Compound; Symmetry; Theory; Unscreened plasma energy of free electrons [eV]; Lowest plasmon [eV]; Sunlight absorbed by an opaque piece [%]; Daylight through a 10 nm film [%]; Mean interband ε2 from 800 to 2500 nm
Y4Ir7Ge6; Im-3m; DFT (r2SCAN); 2.51; 17.42; 53; 17; 12